* freestanding (101)-oriented ZrO₂ thin film 12 cation layers thick, cut from the ferroelectric orthorhombic Pca2_1 phase, polar axis c, with 3 H2O taken up on each face and 1 × (H⁺ taken off on the positive face and H⁺ added on the negative face) per 37 Å² cell: r2SCAN+rVV10 (remark: not checked against measurements) mean bond length in cation layer 1 (counted from the polarization's positive face) 2.113 Å, mean bond length in cation layer 2 (counted from the polarization's positive face) 2.177 Å, mean bond length in cation layer 3 (counted from the polarization's positive face) 2.148 Å, mean bond length in cation layer 4 (counted from the polarization's positive face) 2.150 Å, mean bond length in cation layer 5 (counted from the polarization's positive face) 2.149 Å, mean bond length in cation layer 6 (counted from the polarization's positive face) 2.148 Å
* freestanding (001)-oriented HfO₂ thin film 6 cation layers thick, cut from the ferroelectric orthorhombic Pca2_1 phase, polar axis c, 1×2 cell, with 1 × (OH⁻ added on the positive face and H⁺ added on the negative face) per 52 Å² cell: r2SCAN+rVV10 (remark: not checked against measurements) mean bond length in cation layer 1 (counted from the polarization's positive face) 2.067 Å, mean bond length in cation layer 2 (counted from the polarization's positive face) 2.126 Å, mean bond length in cation layer 3 (counted from the polarization's positive face) 2.117 Å, mean bond length in cation layer 4 (counted from the polarization's positive face) 2.120 Å, mean bond length in cation layer 5 (counted from the polarization's positive face) 2.130 Å, mean bond length in cation layer 6 (counted from the polarization's positive face) 2.057 Å
* freestanding (110)-oriented Hf₀.₅Zr₀.₅O₂ thin film 5 cation layers thick, cut from the ferroelectric orthorhombic Pca2_1 phase, polar axis c, Hf and Zr in alternate planes, bare: r2SCAN+rVV10 (remark: not checked against measurements) mean bond length in cation layer 1 (counted from the face with the higher vacuum level) 2.016 Å, mean bond length in cation layer 2 (counted from the face with the higher vacuum level) 2.135 Å, mean bond length in cation layer 3 (counted from the face with the higher vacuum level) 2.135 Å, mean bond length in cation layer 4 (counted from the face with the higher vacuum level) 2.132 Å, mean bond length in cation layer 5 (counted from the face with the higher vacuum level) 2.069 Å
* isolated slab of 6 cation layers cleaved from bulk rutile TiO₂ (P42/mnm) along the (101) plane, in-plane lattice relaxed, with areas as cut, bare: r2SCAN+rVV10 (remark: not checked against measurements) mean bond length in cation layer 1 (counted from the surface, mean of both faces) 1.877 Å, mean bond length in cation layer 2 (counted from the surface, mean of both faces) 1.942 Å, mean bond length in cation layer 3 (counted from the surface, mean of both faces) 1.949 Å